Calculated properties

AlMe2Cl adsorbed on α-quartz SiO2(0001) with 9.7 geminal silanols per nm², coverage 0.70 per nm², intact
functional: RPA@PBEsol//r²SCAN+rVV10
remark: not checked against measurements; counts from the monomer, though the vapour can be largely dimers
E_ads (negative for stable adsorption): -1.06 eV

Al(OiPr)3 adsorbed on hydroxylated α-Al2O3(0001), with 15.3 bridging OH per nm², coverage 0.73 per nm², intact
functional: r²SCAN+rVV10
remark: not checked against measurements; counts from the monomer, though the vapour can be largely dimers
E_ads (negative for stable adsorption): -3.01 eV

Hf(NEtMe)4 adsorbed on 4H-SiC(0001), with one OH on each top Si atom, coverage 0.56 per nm², intact
functional: HSE06-D3//r²SCAN+rVV10
remark: not checked against measurements; an idealized termination
E_ads (negative for stable adsorption): -0.78 eV

adsorbed H2 on Mo(110) with preadsorbed (CH3)3CN at 1.7 per nm², 1.75 nm² cell
functional: r²SCAN+rVV10//rev-vdW-DF2
remark: the same calculation in rev-vdW-DF2 missed its lab check on clean surfaces
adsorption energy (negative values indicate binding): -0.48 eV

NHNH adsorbed on Ru(0001) precovered with 9.8 F per nm², 1.02 nm² cell
functional: RPBE//rev-vdW-DF2
remark: the same calculation in rev-vdW-DF2 missed its lab check on clean surfaces
adsorption energy (negative values indicate binding): -1.24 eV
adsorption energy relative to that on the clean surface (positive = destabilized): 0.40 eV

SiMe4 adsorbed on Si(100)-(2×1), with one F on each dimer atom, coverage 0.85 per nm², intact
functional: ωB97M-V//r²SCAN+rVV10
remark: not checked against measurements
E_ads (negative for stable adsorption): -0.32 eV

SiF4 on Ir(111) precovered with 0.25 ML O in fcc sites, (2×2) cell, coverage 0.98 per nm², intact
functional: r²SCAN+rVV10
remark: not checked against measurements
E_ads (negative for stable adsorption): -0.38 eV

N2H4 adsorbed on the (0001) face of β-Si3N4 carrying 6.0 × 10¹⁴ cm⁻² NH2 and 6.0 × 10¹⁴ cm⁻² NH, coverage 0.67 per nm², intact
functional: HSE06-D3//r²SCAN+rVV10
remark: not checked against measurements
E_ads (negative for stable adsorption): -0.41 eV

NH3 adsorbed on the hydroxylated (10-10) surface of wurtzite ZnO carrying 3.0 terminal OH, 3.0 bridging OH and 3.0 H2O per nm², coverage 0.75 per nm², intact
functional: RPBE-D3//r²SCAN+rVV10
remark: not checked against measurements
E_ads (negative for stable adsorption): -0.48 eV

F atom adsorbed on the Rh(111) surface
functional: optB88-vdW//rev-vdW-DF2
remark: the same calculation in rev-vdW-DF2 missed its lab check
adsorption energy (negative values indicate binding): -3.74 eV
reaction energy of formation from gaseous HF and gaseous H2: 0.05 eV

SiClF3 adsorbed on Ni/Si-terminated NiSi(111)
functional: rev-vdW-DF2
remark: this method missed its lab check
adsorption energy (negative values indicate binding): -0.28 eV
reaction energy of formation from gaseous HF, SiH4, HCl and H2: -4.92 eV

InMe3 adsorbed on chlorinated monoclinic HfO2(-111), with 2.3 terminal Cl and 6.9 bridging Cl per nm², coverage 0.76 per nm², intact
functional: rev-vdW-DF2//r²SCAN+rVV10
remark: not checked against measurements; at best metastable, as a reacted form is lower in r2SCAN+rVV10
E_ads (negative for stable adsorption): -0.48 eV